{"compound": "MgMnNi4Au2N2", "space_group": "I4/mmm, #139", "method": "HSE06 hybrid DFT", "remark": "not the ground state; doubtful", "volume [Å³/atom]": 12}
{"compound": "ordered Ga0.25Al0.75N", "space_group": "Amm2, #38", "system": "-1% biaxial strain in the (001) plane", "method": "DFT (PBEsol)", "lowest optical phonon at the zone centre (negative if imaginary) [cm⁻¹]": 164.6, "mean lattice thermal conductivity at 300 K [W/(m K)]": 130.0, "mean lattice thermal conductivity at 300 K with a single isotope of each element [W/(m K)]": 136.0}
{"compound": "TiNbWCu", "space_group": "Pmmm", "method": "HSE06 hybrid DFT", "remark": "doubtful: it includes the strain energy of another functional's geometry", "formation energy [eV/atom]": 0.1}
{"compound": "Ag2AsS3", "space_group": "Imm2, #44", "system": "-4.5% biaxial strain in the (100) plane", "method": "DFT-LDA", "remark": "doubtful: the average over energy may be far from the value at the Fermi level itself, and can even change the other way", "density of states within about 0.2 eV of the Fermi level [states/eV per atom]": 0.620}